Computed values

Calculations on the reaction Si(OH)(OtBu)3 → C12H27O4Si* + H* (by O-H scission; Si(OH)(OtBu)3 = tris(tert-butoxy)(hydroxy)silane) at a full inhibitor layer of aniline (bound by aniline → C6H6N* + ½ H2; 1.9 per nm²), less one molecule per cell, on clean Ru(0001) surface (1.57 nm² cell, gas at 10 Pa) with transition-state theory on optB88-vdW//r2SCAN+rVV10 (remark: not checked against measurements; an unconfirmed saddle; other bonds change too; with estimated vibrations) yield a log10 of the reverse rate constant in s⁻¹ (250 °C) of 12.0.
With r2SCAN+rVV10, we obtain for the reaction LaCp3 → C15H14La* + H* (by C-H scission, on the surface's metal atoms; LaCp3 = tris(cyclopentadienyl)lanthanum) at a full inhibitor layer of butanethiol (bound by BuSH → C4H9S* + ½ H2; 5.6 per nm²) on clean TiN(100) (1.78 nm² cell) (remark: not checked against measurements; from a constrained structure, not a true saddle; other bonds change too; the inhibitors move aside, over an unknown barrier; the reference layer relaxed to a lower form) a transition-state energy (relative to the separated reactants) of 6.04 eV, an activation barrier (from the adsorbed state) of 6.76 eV and a shift of the transition-state energy by the inhibitor (inhibited less uninhibited surface, each at its best site) of 6.17 eV.